formula & symmetry & system & theory & remark & result \\
\hline
B2 CoFe & Pm3̄m, cubic & (110) surface plane, 12.1 Å thick film & GGA-PBE & - & mean nearest-neighbor separation 2.437 Å; film thickness (nucleus to nucleus) 10.14 Å; shortest nearest-neighbor distance 2.373 Å \\
WMoGe2Si2 & Cmmm & (010) surface, 8.1 Å film & GGA-PBE & - & mean nearest-neighbor separation 2.560 Å; film thickness (nucleus to nucleus) 7.244 Å; shortest nearest-neighbor distance 2.423 Å \\
NbW₂ & I4/mmm, tetragonal & (100) surface plane, 4.8 Å thick film & GGA-PBE & - & mean nearest-neighbor separation 2.652 Å; film thickness (nucleus to nucleus) 3.196 Å; shortest nearest-neighbor distance 2.618 Å \\
4H hexagonal metallic silver & - & (0001) surface plane, 16.7 Å thick film & GGA-PBE & - & mean nearest-neighbor separation 2.922 Å; film thickness (nucleus to nucleus) 14.46 Å; shortest nearest-neighbor distance 2.922 Å \\
CdBiS₂Cl & Pnma, orthorhombic & (001) surface plane, 6.3 Å thick film & GGA-PBEsol & - & mean nearest-neighbor separation 2.599 Å; film thickness (nucleus to nucleus) 4.875 Å; shortest nearest-neighbor distance 2.528 Å \\
Nb₂SiC & P4/mmm, tetragonal & (110) surface plane, 9.7 Å thick film & GGA-PBE & - & mean nearest-neighbor separation 2.286 Å; film thickness (nucleus to nucleus) 8.550 Å; shortest nearest-neighbor distance 2.069 Å \\
zinc-blende gallium(III) antimonide & F4̄3m, cubic & (110) surface plane, 8.6 Å thick film & r²SCAN & - & mean nearest-neighbor separation 2.644 Å; film thickness (nucleus to nucleus) 7.094 Å; shortest nearest-neighbor distance 2.631 Å \\
Ta₂AsP & - & thin (112̄0)-oriented layer, approximately 10 Å thick, with Sb on the outermost As sites & GGA-PBEsol & - & mean nearest-neighbor separation 2.521 Å; distance between the outermost atomic planes 9.660 Å; distance from a substituted site to the nearest host atom in the film 2.828 Å \\
NaSc₂AgO₄ & C2/m, monoclinic & (010) surface plane, 8.0 Å thick film & GGA-PBEsol & - & mean nearest-neighbor separation 2.056 Å; film thickness (nucleus to nucleus) 6.536 Å; shortest nearest-neighbor distance 1.936 Å \\
InScN₂ & Pna2₁, orthorhombic & (010) surface plane, 10.6 Å thick film & GGA-PBEsol & - & mean nearest-neighbor separation 2.063 Å; film thickness (nucleus to nucleus) 8.831 Å; shortest nearest-neighbor distance 1.991 Å \\
FeAsCl & Pmn2₁, orthorhombic & (010) surface plane, 22.9 Å thick film & GGA-PBEsol & doubtful & mean nearest-neighbor separation 2.233 Å; film thickness (nucleus to nucleus) 21.93 Å; shortest nearest-neighbor distance 2.156 Å \\
Hg₃S₂Se & I4̄m2, tetragonal & (100) surface plane, 6.3 Å thick film & GGA-PBEsol & - & mean nearest-neighbor separation 2.518 Å; film thickness (nucleus to nucleus) 4.704 Å; shortest nearest-neighbor distance 2.471 Å \\
magnesium monosulfide & P6₃mc, hexagonal & (101̄0) surface plane, 10.3 Å thick film & LDA & - & mean nearest-neighbor separation 2.362 Å; film thickness (nucleus to nucleus) 9.675 Å; shortest nearest-neighbor distance 2.279 Å \\
Al6As3SbP2 & Cm & (010) surface, 6.0 Å film & GGA-PBEsol & - & mean nearest-neighbor separation 2.404 Å; film thickness (nucleus to nucleus) 4.572 Å; shortest nearest-neighbor distance 2.330 Å \\
Ta2O5 & Pmmn & (010) surface, 13.0 Å film & GGA-PBEsol & - & mean nearest-neighbor separation 1.928 Å; film thickness (nucleus to nucleus) 11.00 Å; shortest nearest-neighbor distance 1.880 Å \\
RuCu & R3̄m, rhombohedral & (101̄0) surface plane, 3.8 Å thick film & GGA-PBEsol & - & mean nearest-neighbor separation 2.459 Å; film thickness (nucleus to nucleus) 3.183 Å; shortest nearest-neighbor distance 2.399 Å \\
niobium(IV) oxide & P6₃/mmc, hexagonal & isolated sheet, 1 ML & PBE+D3(BJ) & - & mean nearest-neighbor separation 2.078 Å; distance between the outermost atomic planes 2.357 Å; cell length a 2.965 Å \\
orthorhombic OsB2 & Pmmn & (100) surface, 4.3 Å film & GGA-PBE & - & mean nearest-neighbor separation 1.880 Å; film thickness (nucleus to nucleus) 2.768 Å; shortest nearest-neighbor distance 1.720 Å \\
KC & Immm, orthorhombic & (100) surface plane, 9.3 Å thick film & GGA-PBEsol & - & mean nearest-neighbor separation 2.090 Å; film thickness (nucleus to nucleus) 6.956 Å; shortest nearest-neighbor distance 1.265 Å \\
Hf₂ZrCN₂ & I4mm, tetragonal & (110) surface plane, 6.8 Å thick film & GGA-PBEsol & - & mean nearest-neighbor separation 2.211 Å; film thickness (nucleus to nucleus) 4.659 Å; shortest nearest-neighbor distance 2.128 Å \\
In₂GaP₃ & Imm2, orthorhombic & (100) surface plane, 6.0 Å thick film & LDA & - & mean nearest-neighbor separation 2.390 Å; film thickness (nucleus to nucleus) 4.516 Å; shortest nearest-neighbor distance 2.296 Å \\
FeMnSSe & R3m, rhombohedral & (112̄0) surface plane, 7.0 Å thick film & GGA-PBEsol & doubtful & mean nearest-neighbor separation 2.270 Å; film thickness (nucleus to nucleus) 6.000 Å; shortest nearest-neighbor distance 2.149 Å \\
TaSiAs & P4/nmm, tetragonal & (100) surface plane, 5.2 Å thick film & GGA-PBEsol & - & mean nearest-neighbor separation 2.575 Å; film thickness (nucleus to nucleus) 3.490 Å; shortest nearest-neighbor distance 2.466 Å \\
Al₂B₃As₅ & R3m, rhombohedral & (112̄0) surface plane, 5.4 Å thick film & GGA-PBEsol & - & mean nearest-neighbor separation 2.076 Å; film thickness (nucleus to nucleus) 4.599 Å; shortest nearest-neighbor distance 1.806 Å \\
MgZn3O4 & Imm2 & (100) surface, 3.5 Å film & GGA-PBEsol & - & mean nearest-neighbor separation 1.886 Å; film thickness (nucleus to nucleus) 1.936 Å; shortest nearest-neighbor distance 1.849 Å \\
HfZrIn₂ & P2₁/m, monoclinic & (010) surface plane, 10.2 Å thick film & GGA-PBEsol & - & mean nearest-neighbor separation 2.894 Å; film thickness (nucleus to nucleus) 8.671 Å; shortest nearest-neighbor distance 2.752 Å \\
W₂MoTe₃Se₃ & - & isolated sheet & GGA-PBE & - & mean nearest-neighbor separation 2.605 Å; distance between the outermost atomic planes 3.742 Å; cell length a 3.435 Å; unit cell dimension b 17.80 Å; average nearest-neighbor distance around Te (CN = 3) 2.726 Å \\
In₂Al₃P₂As₃ & R3m, rhombohedral & (112̄0) surface plane, 6.2 Å thick film & GGA-PBE & - & mean nearest-neighbor separation 2.451 Å; film thickness (nucleus to nucleus) 4.940 Å; shortest nearest-neighbor distance 2.340 Å \\
Si₃H & - & isolated sheet, Cl substituted for the outermost H atoms & GGA-PBEsol & - & mean nearest-neighbor separation 2.208 Å; distance between the outermost atomic planes 11.15 Å; distance from a substituted site to the nearest host atom in the film 2.064 Å \\
silver bismuth sulphide & R3̄m, rhombohedral & (112̄0) surface plane, 6.1 Å thick film & GGA-PBE & - & mean nearest-neighbor separation 2.687 Å; film thickness (nucleus to nucleus) 4.025 Å; shortest nearest-neighbor distance 2.642 Å \\
tantalum(III) nitride & P6̄2m, hexagonal & (101̄0) surface plane, 7.6 Å thick film & GGA-PBE & - & mean nearest-neighbor separation 2.092 Å; film thickness (nucleus to nucleus) 5.627 Å; shortest nearest-neighbor distance 2.056 Å \\
HfPtSe3Te & Pm & sheet, 2 layers & r2SCAN+D3(BJ) & - & mean nearest-neighbor separation 2.571 Å; distance between the outermost atomic planes 9.573 Å; average layer-to-layer distance 6.186 Å \\